First-principles data

GGA-PBEsol gives ordered Sn0.25Si0.75 [No. 156] (ε_[11-20] = -0.8%, uniaxial) (remark: doubtful: it includes the strain energy of another functional's geometry) an E(ε) − E(0) of 1.115 meV per atom.
GGA-PBEsol predicts that ordered Ga0.75Al0.25N [No. 8] (ε_[001] = -2.4%, uniaxial) has an E(ε) − E(0) of 6.001 meV per atom and an axial stress under uniaxial loading (tensile positive) of -7.042 GPa.
GGA-PBE predicts that LiGeNbO5 [Pnma] (-0.5% uniaxial strain along [100]) has an E(ε) − E(0) of 0.152 meV per atom and an axial stress under uniaxial loading (tensile positive) of -0.527 GPa.
GGA-PBE gives CaMgRb2F6 (calcium magnesium rubidium fluoride) [No. 225] (ε_[001] = +1%, uniaxial) an E(ε) − E(0) of 0.317 meV per atom and an axial stress under uniaxial loading (tensile positive) of 0.865 GPa.